Simulation summary

We ran DD-r2SCAN on interstitial Ta in β-Si3N4 (space group P63/m) (net spin 2 μB at charge +1 and 1 μB at charge 0) (remark: such values missed their lab check) and found that its vertical emission energy if radiative (electron capture at charge +1) is 1.91 eV, its vertical photoionization energy (electron release from charge 0) is 3.23 eV, its vertical emission energy if radiative (hole capture at charge 0) is 3.73 eV and its vertical photoionization energy (hole release from charge +1) is 5.04 eV. When N on O's site next to a vacancy of O in monoclinic HfO2 (space group P21/c) (on the O site with 4 Hf neighbours at a mean 2.20 Å and the O site with 3 Hf neighbours at a mean 2.08 Å, net spin 1 μB at charge 0 and 0 μB at charge -1, in a metastable form at charge -1) is calculated with HISS (remark: the host also self-traps holes; such values missed their lab check), the vertical emission energy if radiative (hole capture at charge -1) is 4.08 eV and the vertical photoionization energy (hole release from charge 0) is 6.20 eV. We ran HISS on a zirconium-on-silicon substitution complexed with a gallium-on-silicon substitution (Zr_Si–Ga_Si) in quartz (SiO2) (space group P3_221, no. 154) (net spin 2 μB at charge +1 and 1 μB at charge 0, in a metastable form at charge +1) (remark: the same atoms are lower as another defect; such values missed their lab check) and found that its vertical emission energy if radiative (electron capture at charge +1) is 6.71 eV and its vertical photoionization energy (hole release from charge +1) is 2.27 eV. We ran DD-r2SCAN on a vacant zinc site (Va_Zn) in zinc-blende ZnSe (net spin 1 μB at charge -1 and 0 μB at charge -2) (remark: such values missed their lab check) and found that its vertical emission energy if radiative (electron capture at charge -1) is 1.64 eV and its vertical photoionization energy (hole release from charge -1) is 1.17 eV. When interstitial Ta in zinc-blende GaAs (space group F-43m) (net spin 3 μB at charge +2 and 2 μB at charge +1) is calculated with DD-r2SCAN (remark: such values missed their lab check), the vertical emission energy if radiative (electron capture at charge +2) is 0.29 eV, the vertical photoionization energy (electron release from charge +1) is 0.66 eV, the vertical emission energy if radiative (hole capture at charge +1) is 0.69 eV and the vertical photoionization energy (hole release from charge +2) is 1.06 eV. When a molybdenum-on-aluminum substitution (Mo_Al) in α-Al2O3 (space group R-3c, no. 167) (net spin 2 μB at charge +1 and 3 μB at charge 0) is calculated with DD-r2SCAN (remark: such values missed their lab check), the vertical emission energy if radiative (electron capture at charge +1) is 4.74 eV, the vertical photoionization energy (electron release from charge 0) is 7.08 eV, the vertical emission energy if radiative (hole capture at charge 0) is 3.07 eV and the vertical photoionization energy (hole release from charge +1) is 5.40 eV. When Zn on Si's site in 3C-SiC (space group F-43m) (net spin 2 μB at charge 0 and 1 μB at charge -1) is calculated with HSE06 (remark: such energies were too low in their lab check), the vertical emission energy if radiative (electron capture at charge 0) is 1.12 eV, the vertical photoionization energy (electron release from charge -1) is 1.73 eV, the vertical emission energy if radiative (hole capture at charge -1) is 0.50 eV and the vertical photoionization energy (hole release from charge 0) is 1.11 eV. We ran DD-r2SCAN on Rh on In's site in bixbyite In2O3 (space group Ia-3) (on the In site with 6 O neighbours at a mean 2.18 Å, net spin 2 μB at charge +2 and 1 μB at charge +1) (remark: the host also self-traps holes; such values missed their lab check) and found that its vertical emission energy if radiative (hole capture at charge +1) is 0.11 eV and its vertical photoionization energy (hole release from charge +2) is 1.74 eV. When interstitial boron (B_i) in cubic BN (space group F-43m, no. 216) (net spin 0 μB at charge +1 and 1 μB at charge 0, in a metastable form at charge 0) is calculated with HISS (remark: such values missed their lab check), the vertical emission energy if radiative (electron capture at charge +1) is 1.00 eV, the vertical photoionization energy (electron release from charge 0) is 2.49 eV, the vertical emission energy if radiative (hole capture at charge 0) is 4.16 eV and the vertical photoionization energy (hole release from charge +1) is 5.65 eV. We ran HSE06 on Ge on Si's site next to In on Si's site in diamond cubic Si (space group Fd-3m) (net spin 1 μB at charge 0 and 0 μB at charge -1) (remark: such energies were too low in their lab check) and found that its vertical emission energy if radiative (electron capture at charge 0) is 0.83 eV and its vertical photoionization energy (hole release from charge 0) is 0.31 eV. When a nitrogen-on-oxygen substitution (N_O) in anatase TiO2 (net spin 1 μB at charge +2 and 0 μB at charge +1, in a metastable form at charge +1) is calculated with DD-r2SCAN (remark: one charge is never the lowest (negative U); it has rearranged away from the named sites; a lower electronic state was found; the host also self-traps holes; such values missed their lab check), the vertical emission energy if radiative (hole capture at charge +1) is 1.66 eV. When a carbon-on-nitrogen substitution (C_N) in orthorhombic Si2N2O (space group Cmc2_1, no. 36) (net spin 1 μB at charge 0 and 0 μB at charge -1) is calculated with r²SCAN (remark: such energies were too low in their lab check), the vertical emission energy if radiative (electron capture at charge 0) is 2.62 eV, the vertical photoionization energy (electron release from charge -1) is 4.48 eV, the vertical emission energy if radiative (hole capture at charge -1) is 1.15 eV and the vertical photoionization energy (hole release from charge 0) is 3.01 eV. We ran HSE06 on an iron-on-lanthanum substitution (Fe_La) in hexagonal La2O3 (net spin 5 μB at charge 0 and 4 μB at charge -1) (remark: such energies were too low in their lab check) and found that its vertical emission energy if radiative (electron capture at charge 0) is 0.82 eV and its vertical photoionization energy (electron release from charge -1) is 3.94 eV. When a vacant gallium site (Va_Ga) in zinc-blende GaSb (net spin 1 μB at charge -2 and 0 μB at charge -3) is calculated with DD-r2SCAN (remark: depends on the cell's size; such values missed their lab check), the vertical emission energy if radiative (electron capture at charge -2) is 0.18 eV, the vertical photoionization energy (electron release from charge -3) is 0.30 eV, the vertical emission energy if radiative (hole capture at charge -3) is 0.41 eV and the vertical photoionization energy (hole release from charge -2) is 0.53 eV. When a tantalum-on-hafnium substitution (Ta_Hf) in ordered Hf0.5Zr0.5O2 (space group Pc, no. 7) (net spin 2 μB at charge -1 and 1 μB at charge -2) is calculated with r²SCAN (remark: one charge is never the lowest (negative U); the host also self-traps holes; such energies were too low in their lab check), the vertical emission energy if radiative (hole capture at charge -2) is 2.91 eV. We ran r²SCAN on a chromium-on-cadmium substitution (Cr_Cd) in zinc-blende CdTe (space group F-43m, no. 216) (net spin 3 μB at charge +1 and 4 μB at charge 0) (remark: such energies were too low in their lab check) and found that its vertical emission energy if radiative (electron capture at charge +1) is 0.79 eV, its vertical photoionization energy (electron release from charge 0) is 1.12 eV, its vertical emission energy if radiative (hole capture at charge 0) is 0.05 eV and its vertical photoionization energy (hole release from charge +1) is 0.38 eV. When Mg on Ge's site in alpha-quartz GeO2 (space group P3121) (net spin 4 μB at charge +2 and 3 μB at charge +1, in a metastable form at charge +2 and +1) is calculated with HSE06 (remark: the same atoms are lower as another defect; such energies were too low in their lab check), the vertical emission energy if radiative (electron capture at charge +2) is 4.09 eV and the vertical photoionization energy (hole release from charge +2) is 1.49 eV. We ran DD-r2SCAN on Li on Zn's site next to interstitial F in InGaZnO4 (space group P2/m) (with its cations ordered, net spin 2 μB at charge 0 and 1 μB at charge -1) (remark: the same atoms are lower as another defect; such values missed their lab check) and found that its vertical emission energy if radiative (electron capture at charge 0) is 0.99 eV and its vertical photoionization energy (hole release from charge 0) is 3.10 eV. When hydrogen in an interstitial position complexed with substitutional aluminum (H_i–Al_C) in cubic diamond (C) (net spin 1 μB at charge -1 and 0 μB at charge -2) is calculated with DD-r2SCAN (remark: the pair isn't bound at some charges; such values missed their lab check), the vertical emission energy if radiative (electron capture at charge -1) is 0.26 eV, the vertical photoionization energy (electron release from charge -2) is 0.71 eV, the vertical emission energy if radiative (hole capture at charge -2) is 4.88 eV and the vertical photoionization energy (hole release from charge -1) is 5.32 eV. We ran r²SCAN on a rhenium-on-aluminum substitution (Re_Al) in wurtzite AlN (space group P6_3mc, no. 186) (net spin 1 μB at charge +3 and 2 μB at charge +2) (remark: such energies were too low in their lab check) and found that its vertical emission energy if radiative (electron capture at charge +3) is 4.05 eV and its vertical photoionization energy (hole release from charge +3) is 0.85 eV. When interstitial gallium complexed with a phosphorus-on-nitrogen substitution (Ga_i–P_N) in wurtzite GaN (net spin 0 μB at charge +3 and 1 μB at charge +2, in a metastable form at charge +3) is calculated with HISS (remark: one charge is never the lowest (negative U); such values missed their lab check), the vertical emission energy if radiative (electron capture at charge +3) is 1.04 eV, the vertical photoionization energy (electron release from charge +2) is 2.84 eV, the vertical emission energy if radiative (hole capture at charge +2) is 1.22 eV and the vertical photoionization energy (hole release from charge +3) is 3.01 eV.